Calculated properties

[r²SCAN] (33-61) TB in WC-type TaN (remark: not checked against measurements; the cut leaves faces that lie above the crystal's plain ones): work of separation = 4.26 J/m²
[RPBE ΔSCF on r²SCAN+rVV10 geometries] NiAl(110) (clean surface), surface Ni atom (bonded to 6 Al and 4 Ni, and to Sn of the adsorbate; 0.1 Å below the adsorbate-free surface's top heavy atom) beside intact adsorbed Sn(NMe2)4, at a coverage of 1.08/nm² (remark: its lab check passed, but had no case like this; partly dissociated, with a bond stretched by over 18%): Ni 2p3/2 core-electron binding energy (CEBE) from EF on a scale anchored to one measured line = 852.96 eV, binding energy offset of the nickel 2p3/2 photoemission peak from the substrate's own peak = 0.09 eV
[r²SCAN+rVV10] single Ni atom on freestanding 1H-WSe₂ monolayer with two adjacent Se vacancies in the top Se layer, at the energy maximum along the penetration reaction coordinate: sheet deformation energy = 4.06 eV
[r²SCAN+rVV10] atomic F adsorbed on Pt(111), with a quarter layer of O in fcc hollows (2×2), coverage 0.94 per nm² (remark: the program warned about an electronic state): net QTAIM charge of the adsorbate = -0.57 e, ΔWF on adsorption = 0.42 eV, magnitude of the net Hirshfeld spin moment on the adsorbate = 0.00 Bohr magnetons
[r²SCAN-D4//PBE0-D3(BJ)] gas-phase reaction Ru(dmp)2 → Ru(dmp) + dmp, dmp: 3-dimethylaminopropyl (remark: not checked against measurements; a ground state's spin is unsure): BDE at 298 K = 375.0 kJ/mol
[B2GP-PLYP-D3(BJ)//ωB97X-D3(BJ)] gaseous RuF(CO)3, name: tricarbonylfluororuthenium (remark: not checked against measurements; an electronic state is unsure): VDE of the anion = 3.95 eV
[HSE06-D3(BJ)//r²SCAN+rVV10] a-TiO₂ slab with 4.1 surface OH per nm², reaction O-H* + HfCl4 → O-HfCl3* + HCl at a full inhibitor layer of butylphosphonic acid (bound by BuPO3H2 + OH* → PC4H10O3* + H2O; 3.4 per nm²), supercell area of 1.46 nm² (remark: not checked against measurements; a surface atom is drawn up, over an unknown barrier; from a constrained structure, not a true saddle; one patch of a glass that a learned potential made): ΔE‡ relative to the separated reactants = 1.57 eV, activation barrier from the adsorbed state = 3.24 eV, change in transition-state energy due to the inhibitor (inhibited − uninhibited, most favorable site on each) = 3.24 eV
[transition-state theory on r²SCAN+rVV10 (no better than guessing on published processes)] adsorbate-free TiN(100) paired with non-crystalline SiO₂ bearing 4.1 OH per square nanometre, initial uptake of bis(cyclopentadienyl)dihydridomolybdenum after the inhibitor acetylacetone (enol) (100 Pa; a full layer wherever it stays), 10 Pa precursor partial pressure (remark: this method missed its lab check on sticking probabilities; first steps on ideal surfaces, not a film's selectivity; one patch of a glass that a learned potential made; the slab has a lower form; this approach missed its lab check on selectivity; uptake on SiO2 may be too high; uptake on TiN(100) may be too low): base-10 logarithm of the TiN(100)-to-SiO₂ uptake rate ratio at 350 °C = -35.9
[RPBE//rev-vdW-DF2] CH₂CHCHC/Rh(211) (remark: the same calculation in rev-vdW-DF2 missed its lab check): energy of formation from CH₄(g) and H₂(g) = 4.27 eV
[scalar-relativistic r²SCAN] isolated neutral Ru–W diatomic system, lowest state found, V(r)/(Z_1Z_2e²/4πε_0r) (remark: not checked against measurements): ratio of the interatomic potential to the unscreened nuclear Coulomb repulsion at 0.8 Å = 0.0109, ratio of the interatomic potential to the unscreened nuclear Coulomb repulsion at 0.9 Å = 0.00714, ratio of the interatomic potential to the unscreened nuclear Coulomb repulsion at 1 Å = 0.00468
[RPBE//r²SCAN+rVV10] Si(100)-(2×1), with one H on each dimer atom, etch step (*O)(*Si)(*SiH)SiH + H(g) → (*O)(*SiH)SiH2 + *Si• (H• breaking the Si-Si back bond; O inserted in one of its back bonds), 1.18 nm² cell (remark: not checked against measurements): reaction energy from separated reactants to product = -1.40 eV
[r²SCAN] vacancy-compensated Cr-doped HfO₂ (monoclinic, P21/c) with 18.8% Cr on cation sites and 4.69% vacancies on O sites, zero pressure, one Hf₂₆Cr₆O₆₁ SQS (remark: not checked against measurements): average high-frequency dielectric constant ε∞ = 4.66
[HSE] hafnium zirconium oxide (HfZrO₄) [Pc], V(O) defect, on the O sublattice with 2 Hf and 2 Zr neighbours, average bond length 2.19 Å, total magnetization 1 μB for q = +1 and 0 μB for q = 0, in a metastable structure at q = +1 (remark: the host also self-traps holes; such barriers missed their lab check, and real ones can be far lower): classical hole capture barrier at charge 0 from the configuration coordinate diagram = 2.25 eV, Marcus barrier for hole capture in charge state 0 = 2.12 eV
[r²SCAN + Boltzmann transport with a constant mean free path] yttrium rhodium germanide (Y₂Rh₃Ge) [R-3m], r2SCAN-relaxed structure (remark: not checked against measurements): three-axis average of the transverse orbital MR at a field-mean free path product of 100 T nm = 0.71 %, three-axis average of the transverse orbital MR at a field-mean free path product of 1000 T nm = 25 %, longitudinal orbital MR ratio [ρ(B) − ρ(0)]/ρ(0) at Bℓ = 100 T nm, three-axis mean = 0.44 %, longitudinal orbital MR ratio [ρ(B) − ρ(0)]/ρ(0) at Bℓ = 1000 T nm, three-axis mean = 19 %
[r²SCAN] AlN [P63mc], wurtzite structure, under a constant hydrostatic pressure of 4 GPa, in tension along [2-1-10], other stresses relaxed, stress and strain counted from the hydrostatic state: H(ε = 15%) − H(ε = 0) in tension = 183.6 meV/atom, H(ε = 16.2%) − H(ε = 0) in tension = 208.0 meV/atom
[optB88-vdW//rev-vdW-DF2] the reaction Al(C2H5)2Cl* → Al(C2H5)Cl* + C2H5* on Al-terminated Al3Ta(110) (remark: this method puts whole depositions too far uphill): reaction energy for separately adsorbed reactants and products = 0.22 eV
[r²SCAN-D4//PBE0-D3(BJ)] gas-phase reaction Ag(OMe) → AgH + HCHO (remark: not checked against measurements): ΔH_rxn at 298 K = 47.0 kJ/mol
[HSE] polar orthorhombic (Pca21) HfO2 with V on 12.5% of the cation sites and compensating vacancies on 3.12% of the cation sites, stress-free, one quasi-random Hf27V4O64 cell, single domain, axis 1 the long one and 3 along the polarization as counted from fluorite (remark: not checked against measurements): d33 = -6.6 pm/V, d31 = -20.9 pm/V, d32 = -1.4 pm/V, d15 = -11.6 pm/V, d24 = 6.2 pm/V, d33,f (clamped film, along c) = -7.53 pm/V
[r²SCAN] ferroelectric LiTaO₃ [R3c], F(O) defect: unpaired electron count at charge +1 = 0.0, unpaired electron count at charge 0 = 1
[rev-vdW-DF2] bare Co(0001), ordered monolayer of the sulfonic acid C8H18O3S (R-SO3H → RSO3* + ½ H2, R = octyl), 4.76 molecules per nm², 1 per cell (remark: this kind of calculation missed its lab check; such tilts were far too large): polar angle of the tail axis measured from the substrate normal = 35 degrees
[HSE06 on r²SCAN geometries] amorphous In-Ga-Zn oxide (In:Ga:Zn = 1:1:2), O atom (bonded to 1 Ga and 3 Zn at 1.87 to 2.23 Å), defect-free, quenched sample 1 (remark: such values missed their lab check; a learned potential made the glass): C_Q(¹⁷O) = -3.26 MHz
[PBE0-D3(BJ) on r²SCAN+rVV10 geometries] a-Si₃N₄, reaction Si-N + NH3 → Si-NH2 + H-N of one molecule with one Si-N bond, avg. over 3 typical bond sites (remark: barely checked against measurements; a learned potential made the glass; probably about 0.2 eV too low, to judge by coupled cluster on molecules; many such bonds gave no path; at some sites the attacked bond doesn't fully break; at some sites a higher saddle may lie on the way; at some sites it includes the molecule's move from another atom, where it may react more easily; at some sites the molecule is no longer intact at the start): ΔE‡ relative to the molecule's lowest minimum beside the bond = 1.10 eV
[GGA-PBEsol] hydroxylated (-111) face of monoclinic-phase ZrO₂ with bridge-bonded OH at an areal density of 4.5 nm⁻², band of the bend of OH bonded to Hf and Zr (the 2nd highest in wavenumber of 3 such; one mode per cell) at the reacting site after the step O-H* + HfCl4 → O-HfCl3* + HCl, simulation cell of 1.3 nm² (remark: not checked against measurements; the product may have lower forms; less sure, as it couples to atoms that were held; rough, from few k-points): IR intensity per cell summed over both in-plane directions = 130 km/mol
[r²SCAN] a-GaZnO (Ga:Zn = 5:1), O atom (neighbours Ga at 1.81 Å (which has 5 O), Ga at 1.81 Å (4 O), Ga at 2.28 Å (4 O); 4.45 Å from the defect) at an O vacancy holding one H (charge 0; as H on metal; the missing O was bonded to 3 Ga; nearest metals Ga at 1.8 Å, Ga at 1.9 Å, Ga at 2.3 Å, Ga at 2.9 Å and Ga at 3.3 Å) (remark: a learned potential made the glass; this form is never the stable one in HSE06): atomic s spin population ρs in the PAW sphere = 0.004 electrons, p spin population ρp inside the atom's PAW sphere = 0.040 electrons
[PBE0-D3(BJ)] gas-phase reaction InF3(PH3) → InF3 + PH3: interatomic distance from indium to the phosphorus atom of the leaving ligand in the reactant = 2.682 Å, summed Wiberg-Mayer bond order to the departing ligand = 0.51, relaxed bond force constant k_relaxed for the bond that dissociates = 65 N/m, q_Bader(LG), reactant (LG = leaving group) = 0.22 e, vertical bond dissociation energy, electronic energy only = 114 kJ/mol
[rev-vdW-DF2] AlCpI adsorbed on Al/Rh-terminated RhAl(110) (remark: some starts fell apart, so it may be short-lived): closest Al(ads)–Rh(surf) contact = 2.50 Å, shortest bond from adsorbate Al to surface Al = 2.58 Å, closest C(ads)–Rh(surf) contact = 2.26 Å, closest C(ads)–Al(surf) contact = 2.35 Å, longest intra-adsorbate C-C bond length = 1.51 Å, intramolecular Al–C bond length of the adsorbed species = 2.21 Å
[rev-vdW-DF2] IrSi(011) slab with one As atom substituted at the Ir site 0.8 Å below its Si-terminated surface, shortest axis b, longest axis c, arsenic relaxes out of the lattice site (remark: this method missed its lab check on pure metals; metastable, as the impurity lies lower away from the site): E_subst for As replacing Ir, with μ(As) = E(AsH₃, gas) − (3/2)E(H₂, gas) and μ(Ir) = E(solid Ir) per atom = 0.00 eV
[r²SCAN+rVV10] W (110), bare, reaction HfCp(NMe2)3 → C11H22HfN3* + H* (by C-H scission; HfCp(NMe2)3 = (cyclopentadienyl)tris(dimethylamido)hafnium) at a full inhibitor layer of pyridine (bound by pyridine → C5H4N* + ½ H2; 4.7 per nm²), less one molecule per cell,, supercell area of 1.48 nm² (remark: the inhibitors move aside, over an unknown barrier): q_Bader of the reacting W atom at the transition state = 0.32 e, q_Bader of the reacting C atom at the transition state = 0.51 e, q_Bader of the reacting H atom at the transition state = -0.26 e
[TASK] B on Si's site near the interface of amorphous SiO2 on amorphous InGaZnO4 (model 2), 3.0 Å into the amorphous SiO2 from interface 1 (remark: one site in one model; one charge is only metastable; the same calculation in HSE06 missed its lab check): trap energy ET − EV for the +1/0 transition, with respect to the a-InGaZnO₄ valence band = -0.55 eV
[r²SCAN-D4//ωB97X-D3(BJ)] the gas-phase dissociative electron attachment e⁻ + YOCl → YO⁻ + Cl (remark: not checked against measurements): Eth (thermochemical, 0 K) = 3.66 eV
[r²SCAN+rVV10] tetragonal (P42/nmc) Hf₀.₅Zr₀.₅O₂ doped with 3.12 at.% Ti (cation basis), zero pressure, one Zr₁₆Hf₁₅TiO₆₄ SQS: Ti effective coordination number = 4.1, average length of bonds to Ti = 1.880 Å, Hf effective coordination number = 6.6, average length of bonds to Hf = 2.137 Å, Zr effective coordination number = 6.7, average length of bonds to Zr = 2.152 Å
[HSE] periclase (MgO), magnesium-vacancy-assisted migration of magnesium-site indium, path: the lowest for long-range travel, charge -1 (remark: a rival form or path lies close; not checked against measurements): lowest eigenvalue of the saddle-point elastic dipole tensor relative to the orientation-averaged ground state (positive for lattice expansion) = -5.6 eV, second-largest eigenvalue of the migration dipole tensor P_sad − ⟨Pgs⟩, ground state averaged over its orientations, positive sign for dilation = -1.7 eV, largest principal value of the saddle-point elastic dipole tensor relative to the orientationally averaged ground-state dipole tensor (positive for lattice expansion) = 15.8 eV